{"formula": "U2SiAs", "sg": "C2/m", "xc": "r2SCAN", "atomic volume [Å³/atom]": 23}
{"formula": "SiO2: α-quartz with 2 H added, in charge state +2, structure 943a1c", "xc": "PBEsol", "energy change from the start [eV]": -0.05}